According to r2SCAN+rVV10, K3Sm2YSe6 (C2/m) has a ΔEf of -2.05 eV/atom.